Relaxed structures from a DFT study of CO adsorbed on bare WC(0001), ending in W

They can include metastable forms and reference structures, such as a clean host or a free molecule. Learned potentials proposed many of the starting structures, and made any amorphous part.

A slab (C37OW48), relaxed in r2SCAN+rVV10 with the first 36 atoms held:
86
Lattice="10.0706 0 0 -5.0353 8.7213 0 0 0 25" pbc="T T F"
W 0 0 5
W 5.035 0 5
W 2.518 1.454 5
W 7.553 1.454 5
W 0 2.907 5
W 5.035 2.907 5
W -2.518 4.361 5
W 2.518 4.361 5
W 0 5.814 5
W 5.035 5.814 5
W -2.518 7.268 5
W 2.518 7.268 5
C 1.679 0 6.416
C 6.714 0 6.416
C -0.839 1.454 6.416
C 4.196 1.454 6.416
C 1.679 2.907 6.416
C 6.714 2.907 6.416
C -0.839 4.361 6.416
C 4.196 4.361 6.416
C -3.357 5.814 6.416
C 1.679 5.814 6.416
C -0.839 7.268 6.416
C 4.196 7.268 6.416
W 0 0 7.833
W 5.035 0 7.833
W 2.518 1.454 7.833
W 7.553 1.454 7.833
W 0 2.907 7.833
W 5.035 2.907 7.833
W -2.518 4.361 7.833
W 2.518 4.361 7.833
W 0 5.814 7.833
W 5.035 5.814 7.833
W -2.518 7.268 7.833
W 2.518 7.268 7.833
C 1.677 0.002 9.252
C 6.714 0.003 9.252
C -0.839 1.454 9.258
C 4.196 1.456 9.251
C 1.676 2.909 9.255
C 6.714 2.906 9.256
C -0.839 4.36 9.254
C 4.197 4.361 9.253
C -3.355 5.813 9.253
C 1.679 5.815 9.252
C -0.839 7.268 9.251
C 4.197 7.269 9.252
W 0.001 0.003 10.675
W 5.034 0 10.667
W 2.516 1.455 10.67
W 7.551 1.453 10.677
W 0.001 2.908 10.675
W 5.037 2.907 10.672
W -2.514 4.359 10.671
W 2.517 4.363 10.67
W 0.001 5.814 10.669
W 5.036 5.813 10.668
W -2.516 7.268 10.667
W 2.518 7.269 10.667
C -0.832 1.456 12.122
C 4.193 1.452 12.101
C 1.674 2.908 12.107
C 6.715 2.91 12.115
C -0.83 4.359 12.11
C 4.191 4.359 12.101
C -3.35 5.807 12.102
C 1.681 5.818 12.103
C -0.839 7.27 12.099
C 4.198 7.265 12.1
C -3.353 8.716 12.102
C 1.669 8.707 12.086
W 5.031 0.005 13.455
W 7.559 1.444 13.519
W 2.518 1.456 13.455
W 0.021 2.927 13.503
W 5.016 2.915 13.462
W -2.531 4.384 13.46
W 2.525 4.372 13.457
W -0.003 5.828 13.453
W 5.037 5.815 13.455
W -2.514 7.268 13.454
W 2.521 7.274 13.454
W -5.015 8.691 13.464
C 8.598 2.192 15.062
O -0.684 2.694 15.828

A slab (C37OW48), relaxed in rev-vdW-DF2 with the first 36 atoms held:
86
Lattice="10.1008 0 0 -5.0504 8.7475 0 0 0 25.075" pbc="T T F"
W 0 0 5.015
W 5.05 0 5.015
W 2.526 1.458 5.015
W 7.576 1.458 5.015
W 0 2.916 5.015
W 5.05 2.916 5.015
W -2.526 4.374 5.015
W 2.526 4.374 5.015
W 0 5.831 5.015
W 5.05 5.831 5.015
W -2.526 7.29 5.015
W 2.526 7.29 5.015
C 1.684 0 6.435
C 6.734 0 6.435
C -0.842 1.458 6.435
C 4.209 1.458 6.435
C 1.684 2.916 6.435
C 6.734 2.916 6.435
C -0.841 4.374 6.435
C 4.209 4.374 6.435
C -3.367 5.831 6.435
C 1.684 5.831 6.435
C -0.842 7.29 6.435
C 4.209 7.29 6.435
W 0 0 7.856
W 5.05 0 7.856
W 2.526 1.458 7.856
W 7.576 1.458 7.856
W 0 2.916 7.856
W 5.05 2.916 7.856
W -2.526 4.374 7.856
W 2.526 4.374 7.856
W 0 5.831 7.856
W 5.05 5.831 7.856
W -2.526 7.29 7.856
W 2.526 7.29 7.856
C 1.684 0 9.281
C 6.734 0.003 9.281
C 4.208 1.46 9.282
C 9.258 1.458 9.282
C 1.682 2.917 9.281
C 6.732 2.916 9.287
C -0.843 4.376 9.283
C 4.208 4.372 9.282
C -3.366 5.829 9.281
C 1.685 5.833 9.28
C -0.841 7.292 9.28
C 4.211 7.288 9.281
W 5.052 0.004 10.702
W 2.524 1.457 10.701
W 7.577 1.459 10.709
W -0.004 2.916 10.704
W 5.046 2.916 10.707
W -2.523 4.374 10.709
W 2.524 4.375 10.702
W 0.002 5.834 10.701
W 5.052 5.827 10.703
W -2.523 7.289 10.699
W 2.528 7.29 10.699
W -5.048 8.746 10.701
C 6.745 0.004 12.139
C 4.202 1.45 12.139
C -0.832 1.454 12.148
C 1.671 2.914 12.145
C 6.739 2.914 12.144
C -0.832 4.375 12.146
C 4.203 4.379 12.141
C -3.356 5.826 12.139
C 1.687 5.835 12.136
C -0.833 7.294 12.139
C 4.219 7.283 12.14
C -3.365 8.743 12.135
W 7.588 1.436 13.528
W 2.514 1.451 13.495
W 0.015 2.919 13.502
W -2.513 4.393 13.528
W 2.51 4.379 13.497
W 0.021 5.846 13.494
W 5.044 5.841 13.497
W -2.524 7.278 13.487
W 2.528 7.303 13.488
W -5.031 8.734 13.495
W -0.006 8.737 13.497
W 5.033 2.913 13.557
C 6.452 2.923 14.937
O 7.67 2.909 15.362

A slab (C37OW48), relaxed in vdW-DF2 with the first 36 atoms held:
86
Lattice="10.3133 0 0 -5.1566 8.9315 0 0 0 25.6025" pbc="T T F"
W 0 0 5.12
W 5.156 0 5.12
W 2.579 1.489 5.12
W 7.735 1.489 5.12
W 0 2.977 5.12
W 5.156 2.977 5.12
W -2.579 4.466 5.12
W 2.579 4.466 5.12
W 0 5.954 5.12
W 5.156 5.954 5.12
W -2.579 7.443 5.12
W 2.579 7.443 5.12
C 1.719 0 6.571
C 6.876 0 6.571
C -0.859 1.489 6.571
C 4.297 1.489 6.571
C 1.719 2.977 6.571
C 6.876 2.977 6.571
C -0.859 4.466 6.571
C 4.297 4.466 6.571
C -3.438 5.954 6.571
C 1.72 5.954 6.571
C -0.859 7.443 6.571
C 4.297 7.443 6.571
W 0 0 8.022
W 5.156 0 8.022
W 2.579 1.489 8.022
W 7.735 1.489 8.022
W 0 2.977 8.022
W 5.156 2.977 8.022
W -2.579 4.466 8.022
W 2.579 4.466 8.022
W 0 5.954 8.022
W 5.156 5.954 8.022
W -2.579 7.443 8.022
W 2.579 7.443 8.022
C 1.719 0 9.473
C 6.876 0.004 9.474
C 4.297 1.49 9.475
C 9.453 1.489 9.475
C 1.718 2.978 9.473
C 6.875 2.978 9.48
C -0.861 4.467 9.475
C 4.297 4.465 9.475
C -3.437 5.952 9.474
C 1.72 5.956 9.473
C -0.858 7.445 9.473
C 4.299 7.441 9.474
W 5.159 0.005 10.922
W 2.578 1.488 10.92
W 7.737 1.49 10.93
W -0.004 2.978 10.923
W 5.153 2.978 10.928
W -2.575 4.465 10.93
W 2.578 4.468 10.922
W 5.159 5.949 10.923
W 0.003 5.957 10.92
W -2.575 7.442 10.919
W 2.582 7.444 10.919
W -5.154 8.93 10.921
C 6.891 0.007 12.392
C -0.851 1.483 12.397
C 4.293 1.481 12.386
C 1.71 2.975 12.389
C 6.882 2.976 12.395
C -0.851 4.468 12.395
C 4.293 4.47 12.388
C -3.422 5.945 12.392
C 1.721 5.958 12.383
C -0.849 7.448 12.387
C 4.309 7.436 12.388
C -3.436 8.927 12.383
W 2.57 1.48 13.77
W 7.751 1.46 13.806
W 0.025 2.981 13.774
W 5.142 2.974 13.842
W -2.565 4.492 13.805
W 2.565 4.472 13.772
W 0.022 5.965 13.769
W 5.144 5.968 13.773
W -2.577 7.431 13.765
W 2.581 7.455 13.765
W -5.135 8.921 13.771
W -0.012 8.916 13.773
C 6.544 2.98 15.281
O 7.703 2.964 15.796

A slab (C37OW48), relaxed in RPBE with the first 36 atoms held:
86
Lattice="10.1612 0 0 -5.0806 8.7998 0 0 0 25.225" pbc="T T F"
W 0 0 5.045
W 5.08 0 5.045
W 2.541 1.467 5.045
W 7.621 1.467 5.045
W 0 2.933 5.045
W 5.08 2.933 5.045
W -2.541 4.4 5.045
W 2.541 4.4 5.045
W 0 5.866 5.045
W 5.08 5.866 5.045
W -2.541 7.333 5.045
W 2.541 7.333 5.045
C 1.694 0 6.474
C 6.774 0 6.474
C -0.847 1.467 6.474
C 4.234 1.467 6.474
C 1.694 2.933 6.474
C 6.774 2.933 6.474
C -0.847 4.4 6.474
C 4.234 4.4 6.474
C -3.387 5.866 6.474
C 1.694 5.866 6.474
C -0.847 7.333 6.474
C 4.234 7.333 6.474
W 0 0 7.904
W 5.08 0 7.904
W 2.541 1.467 7.904
W 7.621 1.467 7.904
W 0 2.933 7.904
W 5.08 2.933 7.904
W -2.541 4.4 7.904
W 2.541 4.4 7.904
W 0 5.866 7.904
W 5.08 5.866 7.904
W -2.541 7.333 7.904
W 2.541 7.333 7.904
C 1.694 0 9.335
C 6.775 0.003 9.336
C 4.233 1.469 9.337
C 9.313 1.466 9.337
C 1.692 2.934 9.336
C 6.773 2.934 9.342
C -0.848 4.402 9.337
C 4.233 4.399 9.337
C -3.386 5.864 9.336
C 1.694 5.868 9.335
C -0.846 7.335 9.335
C 4.236 7.332 9.335
W 5.082 0.004 10.764
W 2.539 1.466 10.762
W 7.623 1.468 10.771
W -0.004 2.934 10.765
W 5.076 2.933 10.769
W -2.538 4.4 10.771
W 2.539 4.402 10.763
W 0.002 5.869 10.762
W 5.082 5.863 10.764
W -2.538 7.333 10.761
W 2.543 7.334 10.761
W -5.078 8.798 10.763
C 6.785 0.005 12.213
C -0.839 1.463 12.219
C 4.227 1.456 12.21
C 1.682 2.932 12.213
C 6.78 2.932 12.215
C -0.838 4.401 12.218
C 4.227 4.407 12.212
C -3.376 5.859 12.213
C 1.696 5.87 12.207
C -0.838 7.338 12.21
C 4.244 7.326 12.211
C -3.386 8.795 12.207
W 7.632 1.445 13.603
W 2.529 1.46 13.57
W 0.017 2.936 13.576
W 5.064 2.93 13.633
W -2.53 4.419 13.603
W 2.525 4.404 13.572
W 0.019 5.879 13.569
W 5.072 5.876 13.573
W -2.539 7.322 13.564
W 2.543 7.345 13.564
W -5.063 8.788 13.571
W -0.008 8.789 13.573
C 6.47 2.939 15.041
O 7.649 2.929 15.539
